DFT results

compound & symmetry & case & theory & remark & result \\
\hline
SnPbAl₂O₆ & P4/mmm & - & MACE-MPA-0 (machine-learned potential) & - & average volume per atom 14.2 Å³/atom \\
RuTiSr₂O₆ & I4/m & +0.8% isotropic strain within the (001) plane & PBEsol & doubtful & perpendicular strain ε⊥ along the (001) normal -0.479 % \\
Cd4HgS5 & P3m1 & +0.8% uniaxial strain along [0001] & PBEsol & - & average volume per atom 25.0 Å³/atom \\
LiAg₂Cl₂Br & P3m1 & -1.5% isotropic strain within the (0001) plane & PBEsol & - & directionally averaged hole effective mass (harmonic mean) 0.727 m0; ΔE vs. the undeformed cell 1.218 meV/atom; average in-plane stress (tensile positive) -0.593 GPa \\